Simulation summary

* bilayer-stepped 4H-SiC(0001), otherwise H-saturated, reaction SiH2Cl2(g) → SiH2Cl* + Cl* (dissociative adsorption; SiH2Cl goes to the C atom and Cl to the Si atom) at an atom of a step's edge and a top atom bonded to it (bare C and bare Si), 2.62 nm² cell: r2SCAN+rVV10 Si–C distance for the bond formed in the reaction, in the product 1.91 Å, Cl–Si distance for the bond formed in the reaction, in the product 2.08 Å